Calculated properties

Q: What does r²SCAN+D3(BJ) give for a 2D slab of SnHf2Se6 [C2/m] (2 monolayers)?
A: The calculated smallest direct gap is 1.190 eV.

Task: estimate the PBEsol result for MoW2TaP4 [P3m1].
Answer: density of states within about 0.4 eV of the Fermi level 0.404 states/eV per atom

Q: What does PET-MAD-S 1.6 (machine-learned potential) give for GaB3P4 [Amm2]?
A: The longitudinal speed of sound in a polycrystal is 8.545 km/s, the transverse speed of sound in a polycrystal is 5.014 km/s and the elastic Debye temperature is 680.0 K.

Task: estimate the PET-MAD-S 1.6 (machine-learned potential) result for a (010) slab of BiAgSrSe3 [P21/m] (10.4-Å-thick slab).
Answer: surface energy 0.47 J/m²

Task: estimate the MACE-MPA-0 (machine-learned potential) result for MgZn2Se2Te [Cm].
Answer: volume 26.8 Å³ per atom

Q: What does optB88-vdW give for RbCuZnS2 [Cmme]?
A: The volume is 23.0 Å³ per atom.

Q: What does vdW-DF3-opt2 give for neutral nitrogen at an interstitial site (N(i)) in Al3GaPd4 [R3] (32 atoms/cell)?
A: The density of states within about 0.4 eV of the Fermi level is 0.238 states/eV per atom.

Task: estimate the optPBE-vdW result for a neutral manganese vacancy (V(Mn)) (next to 6 Mn) in Mn8Nb3Si [P3m1] (36 atoms/cell) (remark: doubtful).
Answer: density of states within about 0.4 eV of the Fermi level 1.321 states/eV per atom, spin polarisation near the Fermi level 11.89 %, net spin moment of the cell 17.49 μB and largest spin moment on one atom 2.129 μB

Task: estimate the PET-OMat-S (machine-learned potential) result for a neutral silicon vacancy (V(Si)) (3-fold site) in Si5C3 [I-42m] (40-atom supercell, C-rich conditions) (remark: doubtful: a label or description may not fit the structure that was computed).
Answer: formation energy 2.37 eV

Q: What does PET-OMat-S+D3(BJ) (machine-learned potential) give for a phosphorus atom occupying a selenium lattice site (P(Se)) (site 5 of 5) in Ga5In3Se5S3 [P3m1] (on 1 of 15 sublattice sites)?
A: The substitution energy is 1.79 eV.

Q: What does DD-r²SCANH give for a sodium atom occupying a silicon lattice site (Na(Si)) in sinoite (Si2N2O) (on 1 of 12 sublattice sites)?
A: The calculated widest gap near the Fermi level is 3.331 eV, the calculated gap between filled and empty levels is 2.853 eV, the net spin moment of the cell is 3 μB and the largest spin moment on one atom is 0.633 μB.

Q: What does r2SCAN give for Ga2MoTa2 [P4/mbm]?
A: The lattice constant a is 6.727 Å, the lattice constant c is 3.532 Å, the density is 12.41 g/cm³, the mean distance to the nearest neighbour is 2.535 Å and the mean distance from Ga to its 9 nearest neighbours is 2.637 Å.

Q: What does HSE06 give for Co2CuFeLa4Ge8 [Cm]?
A: The volume is 19.3 Å³ per atom.

Task: estimate the r²SCAN+D3(BJ) result for a sheet of IrSF [P3m1] (1 layer) (remark: doubtful).
Answer: electron affinity 3.78 eV

Task: estimate the r2SCAN result for S substituting for Sb in LiMnSb [P4/nmm] (1 in 8) (remark: doubtful).
Answer: net spin moment of the cell 0.000 μB and largest spin moment on one atom 4.298 μB

Q: What does PBEsol give for a (010) slab of CoZr2S4 [Cm] (7.2-Å-thick slab)?
A: The mean distance to the nearest neighbour is 2.301 Å, the distance between the film's outermost nuclei is 5.795 Å and the shortest distance between two atoms is 2.115 Å.